Computed values

* NbTa7C8 in P2/m, silicon substitutional on carbon (Si_C) (site 4 of 4), sublattice concentration 1/16: r²SCAN lattice constant a 5.526 angstrom, lattice constant b 3.189 angstrom, c-axis length 10.58 angstrom, ⟨dNN⟩ (dopant site, 6-fold coordination) 2.422 angstrom, relative variation of the volume per atom 3.177 %
* ZnPt5 in P4/mmm: r²SCAN lattice constant a 2.775 angstrom, c-axis length 11.63 angstrom, calculated density 19.30 g/cc, mean NN distance 2.719 angstrom, shortest interatomic contact 2.662 angstrom
* ZnSiO3 in Ibam, beryllium substitutional on silicon (Be_Si), sublattice concentration 1/8: r²SCAN lattice constant a 9.225 angstrom, lattice constant b 10.89 angstrom, c-axis length 5.499 angstrom, ⟨dNN⟩ (dopant site, 4-fold coordination) 1.605 angstrom, relative variation of the volume per atom -0.796 %
* ScHf2Co4Si4 in C2/m, Zr substituting for Hf, 1 in 6: r²SCAN lattice constant a 7.458 angstrom, lattice constant b 12.54 angstrom, c-axis length 3.757 angstrom, ⟨dNN⟩ (dopant site, 12-fold coordination) 2.765 angstrom, relative variation of the volume per atom 0.265 %
* GeSi3 in Cmcm, bismuth substitutional on germanium (Bi_Ge), +2.4% biaxial strain in the (010) plane, 1/8 doping: PBEsol lattice constant a 7.947 angstrom, lattice constant b 10.86 angstrom, c-axis length 3.974 angstrom, ⟨dNN⟩ (dopant site, 4-fold coordination) 2.660 angstrom, relative variation of the volume per atom 0.674 %
* Hg2NBr in P63/mmc, Cl substituting for Br (11-fold site), 1 in 8: HSE06 lattice constant a 6.673 angstrom, c-axis length 11.26 angstrom, ⟨dNN⟩ (dopant site, 11-fold coordination) 3.550 angstrom, relative variation of the volume per atom -0.274 %
* SrCsBr3 in R-3: r²SCAN lattice constant a 8.152 angstrom, c-axis length 23.52 angstrom
* Sn5Ag3Ba2 in C222, yttrium substitutional on barium (Y_Ba), sublattice concentration 1/6: r²SCAN lattice constant a 7.105 angstrom, lattice constant b 7.302 angstrom, c-axis length 11.00 angstrom, ⟨dNN⟩ (dopant site, 17-fold coordination) 3.768 angstrom, relative variation of the volume per atom -1.137 %
* TiCu6Al6 in C2/m, Pb substituting for Al (site 2 of 3), 1 in 12: r²SCAN lattice constant a 9.874 angstrom, lattice constant b 8.489 angstrom, c-axis length 5.043 angstrom, ⟨dNN⟩ (dopant site, 14-fold coordination) 2.912 angstrom, relative variation of the volume per atom 3.265 %
* K2P2O5F2 in C2/c: HSE06 lattice constant a 12.96 angstrom, lattice constant b 7.788 angstrom, c-axis length 7.297 angstrom
* Nb4SbSe8 in F-43m: r²SCAN lattice constant a 10.71 angstrom, calculated density 6.092 g/cc, mean NN distance 2.589 angstrom, shortest interatomic contact 2.544 angstrom
* AgBC4N4 in P-43m, fluorine substitutional on carbon (F_C), sublattice concentration 1/12: r²SCAN lattice constant a 5.742 angstrom, mean separation between the doped site and its nearest neighbour (NN) 1.326 angstrom, relative variation of the volume per atom -0.381 %
* Ba5Nb4O15 in P-3m1, Ca substituting for Nb (3-fold site), 1 in 4: HSE06 lattice constant a 5.815 angstrom, c-axis length 12.10 angstrom, ⟨dNN⟩ (dopant site, 3-fold coordination) 2.276 angstrom, relative variation of the volume per atom 3.233 %
* In2AlN3 in Cm, Si substituting for Al (site 1 of 2), 25% Si: r²SCAN lattice constant a 12.33 angstrom, lattice constant b 3.364 angstrom, c-axis length 8.221 angstrom, ⟨dNN⟩ (dopant site, 4-fold coordination) 1.824 angstrom, relative variation of the volume per atom -0.174 %
* Y8CP3Se3 in R-3m, zirconium substitutional on yttrium (Zr_Y) (6-fold site), sublattice concentration 1/16: r²SCAN lattice constant a 7.897 angstrom, c-axis length 19.82 angstrom, ⟨dNN⟩ (dopant site, 6-fold coordination) 2.760 angstrom, relative variation of the volume per atom -1.201 %
* In2AuNiPd in P3m1: r²SCAN lattice constant a 4.426 angstrom, c-axis length 10.73 angstrom